Calculations on NEt3 adsorbed on β-Si3N4(0001) with 6.0 F and 6.0 NH per nm² (molecular adsorbate, areal density 0.67 nm⁻²) with RPBE-D3//r²SCAN+rVV10 (remark: not checked against measurements) yield an adsorption energy E_ads (negative = exothermic) of -0.54 eV.
With r²SCAN+rVV10//rev-vdW-DF2, we obtain for CF4 adsorbed on Cu(111) (remark: the same calculation in rev-vdW-DF2 missed its lab check) an E_ads (negative if bound) of -0.20 eV and a formation energy taking HF(g), CH4(g) and H2(g) as reference states of 2.32 eV.
With r²SCAN+rVV10, we obtain for MeSH adsorbed on diamond(100)-(2×1), with one H on each dimer atom (molecular adsorbate, areal density 0.99 nm⁻²) (remark: not checked against measurements) an adsorption energy E_ads (negative = exothermic) of -0.25 eV.
Calculations on Cr(CO)6 adsorbate on the (0001) surface of α-quartz SiO2 with a geminal silanol coverage of 9.7 per nm² (molecular adsorbate, areal density 0.70 nm⁻²) with HSE06-D3//r²SCAN+rVV10 (remark: the same calculation in r2SCAN+rVV10 missed its lab check) yield an adsorption energy E_ads (negative = exothermic) of -0.52 eV.
Calculations on isobutane adsorbed on hydroxylated α-Al2O3(0001), with 15.3 bridging OH per nm² (molecular adsorbate, areal density 0.73 nm⁻²) with ωB97M-V//r²SCAN+rVV10 (remark: not checked against measurements) yield an adsorption energy E_ads (negative = exothermic) of -0.41 eV.
Calculations on SiH2(NHtBu)2 adsorbed on hydroxylated monoclinic HfO2(-111), with 2.3 terminal OH and 2.3 bridging OH per nm² (molecular adsorbate, areal density 0.76 nm⁻²) with rev-vdW-DF2//r²SCAN+rVV10 (remark: not checked against measurements) yield an adsorption energy E_ads (negative = exothermic) of -1.24 eV.
Calculations on OH on Si(111) terminated by one H atom per surface Si atom (molecular adsorbate, areal density 0.87 nm⁻²) with rev-vdW-DF2//r²SCAN+rVV10 (remark: not checked against measurements; a bond of the surface opens) yield an adsorption energy E_ads (negative = exothermic) of -2.23 eV.
With RPBE//rev-vdW-DF2, we obtain for Ni(CO)4 on Ni/Si-terminated NiSi(111) with 2.6 preadsorbed Si atoms per nm² (1.16 nm² surface supercell) (remark: the same calculation in rev-vdW-DF2 missed its lab check on clean surfaces) an E_ads (negative if bound) of 0.20 eV.
With r²SCAN+rVV10, we obtain for benzene adsorbed on bare Rh(111) (coverage 1.01 per nm², intact) (remark: this method missed its lab check) an adsorption energy E_ads (negative = exothermic) of -2.80 eV.
Calculations on F adatom on Ir(111) precovered with 11.6 F atoms per nm² (1.03 nm² surface supercell) with RPBE//rev-vdW-DF2 (remark: the same calculation in rev-vdW-DF2 missed its lab check on clean surfaces) yield an E_ads (negative if bound) of -2.95 eV and a ΔΔE_ads vs. clean surface (positive = weaker binding) of 0.24 eV.
With optB88-vdW//rev-vdW-DF2, we obtain for N2O adsorbed on the Co (0001) facet (remark: the same calculation in rev-vdW-DF2 missed its lab check; some starts fell apart, so it may be short-lived) an E_ads (negative if bound) of -0.82 eV and a formation energy taking NH3(g), H2O(g) and H2(g) as reference states of 3.48 eV.
With RPBE//rev-vdW-DF2, we obtain for AlH3(N(CH3)3) adsorbed on Al-terminated Al3Ta(110) (remark: the same calculation in rev-vdW-DF2 missed its lab check) an E_ads (negative if bound) of -0.76 eV and a formation energy relative to Al(s), CH4(g), NH3(g) and H2(g) of 2.61 eV.
With r²SCAN+rVV10//rev-vdW-DF2, we obtain for Al(CH3)F2 adsorbed on the Mo (321) facet (remark: the same calculation in rev-vdW-DF2 missed its lab check) an E_ads (negative if bound) of -2.83 eV and a formation energy relative to Al(s), CH4(g), HF(g) and H2(g) of -4.86 eV.
With optB88-vdW//rev-vdW-DF2, we obtain for HMe-amd adsorbed on Si-terminated MnP-type RhSi(011) (axes b < a < c) (HMe-amd: N,N'-dimethylacetamidine) (remark: the same calculation in rev-vdW-DF2 missed its lab check) an E_ads (negative if bound) of -2.13 eV and a formation energy taking CH4(g), NH3(g) and H2(g) as reference states of 2.36 eV.
With r²SCAN+rVV10, we obtain for H2S adsorbed on bare NiAl(110) (coverage 1.08 per nm², intact) (remark: this method missed its lab check) an adsorption energy E_ads (negative = exothermic) of -0.46 eV.
Calculations on C2H2 on a clean germanium (100) surface, p(2×2) reconstruction with asymmetric (buckled) dimers (molecular adsorbate, areal density 0.78 nm⁻²) with HSE06-D3//r²SCAN+rVV10 (remark: the same calculation in r2SCAN+rVV10 missed its lab check) yield an adsorption energy E_ads (negative = exothermic) of -2.07 eV.